DFT results

Formula & Symmetry & Case & Method & Result \\
\hline
InAl4As2Sb3 & Cm & -2% uniaxial strain along [010] & HSE06 hybrid DFT & longest In bond length in the first coordination shell 2.790 Å; mean lateral strain ε$_{lat}$ 0.499 % \\
Pd$_9$AlIn$_2$ & Immm, #71 & (001)-plane biaxial strain: +2.4% & r2SCAN meta-GGA & longest In bond length in the first coordination shell 2.900 Å; strain component in the direction normal to (001) -3.271 % \\
In3GaP2Sb2 & Cm & at 1 GPa & r2SCAN meta-GGA & longest In bond length in the first coordination shell 2.796 Å; volume strain ε$_V$ -1.742 % \\
La$_2$InGa$_3$Al$_4$ & Amm2, #38 & uniaxial [001] strain of -1.6% & r2SCAN meta-GGA & longest In bond length in the first coordination shell 2.752 Å; mean lateral strain ε$_{lat}$ 0.600 % \\